DFT results

Formula  Symmetry  System  Method  Remark  Result
ThPo2Br2  C2/m  -  HSEsol  -  density of states within about 0.2 eV of the Fermi level 0.168 states/eV per atom
intermetallic CrAl₄  -  (101) slab, about 12 Å thick ({215} on the underlying tetragonal axes), with Au for the outermost Al  vdW-DF-cx  -  density of states within about 0.2 eV of the Fermi level 0.597 states/eV per atom; spin polarisation near the Fermi level -8.27 %; largest spin moment on one atom 2.936 μB
TiV₂WN₂ (titanium vanadium tungsten nitride)  Imm2  -  DFT (r2SCAN)  -  density of states within about 0.2 eV of the Fermi level 0.717 states/eV per atom
La2NiCuGe2  P-6m2  (11-20) surface, 8.3 Å film  DFT (r2SCAN)  -  density of states within about 0.2 eV of the Fermi level 0.830 states/eV per atom
ScZrSe  P4/nmm  (100) surface, 11.3 Å film  DFT (r2SCAN)  -  density of states within about 0.2 eV of the Fermi level 0.750 states/eV per atom
Au5Al  P-62m  (10-10) surface, 4.3 Å film  HSE12s  doubtful  density of states within about 0.2 eV of the Fermi level 0.258 states/eV per atom
Y2PtTe  R3m  (11-20) surface, 12.4 Å film  MVS  -  density of states within about 0.2 eV of the Fermi level 0.313 states/eV per atom
gallium (Ga)  Cmcm  (010) surface, 4.0 Å film  DFT (PBEsol)  doubtful  density of states within about 0.2 eV of the Fermi level 0.653 states/eV per atom
intermetallic MgAu₂Bi  P4/mmm  (110) surface, 9.7 Å film  r²SCAN+D4  -  density of states within about 0.2 eV of the Fermi level 0.319 states/eV per atom
calcium triphosphide (CaP₃)  C2/m  (110) surface, 10.6 Å film  HSE12s  -  density of states within about 0.2 eV of the Fermi level 0.377 states/eV per atom
Ge3Se4  C2/m  (110) surface, 14.3 Å film  OFR2  -  density of states within about 0.2 eV of the Fermi level 0.249 states/eV per atom
Ti₄GaAlN₂ (titanium gallium aluminum nitride)  P6̄m2  -  BEEF-vdW  -  density of states within about 0.2 eV of the Fermi level 0.453 states/eV per atom
intermetallic Ta₄W₅  P3̄m1  (101̄0) surface, 11.7 Å film  DFT (PBEsol)  -  density of states within about 0.2 eV of the Fermi level 0.817 states/eV per atom
CaFeNiSi₂ (calcium iron nickel silicide)  I4̄m2  (100) surface, 7.7 Å film  hybrid DFT (HSE06)  -  density of states within about 0.2 eV of the Fermi level 0.283 states/eV per atom; spin polarisation near the Fermi level 33.96 %; largest spin moment on one atom 2.862 μB
LaRhSi  P213  (001) surface, 12.7 Å film  HSE12s+SOC  -  density of states within about 0.2 eV of the Fermi level 0.479 states/eV per atom
intermetallic Y₃Al  Pm3̄m  -  DFT (r2SCAN)  -  density of states within about 0.2 eV of the Fermi level 1.170 states/eV per atom; mean Fermi velocity 3.154 10⁵ m/s
intermetallic Ba₂SrAu₆  P6/mmm  -  HISS  -  density of states within about 0.2 eV of the Fermi level 0.270 states/eV per atom
NbCo4Al5  P4/mmm  (110) surface, 8.0 Å film  optB86b-vdW  -  density of states within about 0.2 eV of the Fermi level 0.709 states/eV per atom
CoNiCu2  R3m  (11-20) surface, 7.4 Å film  HISS  -  density of states within about 0.2 eV of the Fermi level 0.251 states/eV per atom; spin polarisation near the Fermi level 11.22 %; largest spin moment on one atom 2.359 μB
intermetallic BaMg₂AgZn  I4mm  (100) surface, 6.8 Å film  HISS  doubtful  density of states within about 0.2 eV of the Fermi level 0.676 states/eV per atom
Ta₃In₂Se₆ (tantalum indium selenide)  R32  (101̄1) surface, 15.1 Å film  DFT (r2SCAN)  -  density of states within about 0.2 eV of the Fermi level 0.289 states/eV per atom
Mn₂FeB₂ (manganese iron boride)  P4/mbm  (101) surface, 7.7 Å film  BEEF-vdW  -  density of states within about 0.2 eV of the Fermi level 0.766 states/eV per atom; spin polarisation near the Fermi level 20.01 %; largest spin moment on one atom 3.146 μB
CuGePSe  R3m  (112̄0) surface, 17.3 Å film  DFT (r2SCAN)  -  density of states within about 0.2 eV of the Fermi level 0.137 states/eV per atom
ordered Ta₀.₂₅Nb₀.₇₅Ru  P4/mmm  -  HSE12s  -  density of states within about 0.2 eV of the Fermi level 0.730 states/eV per atom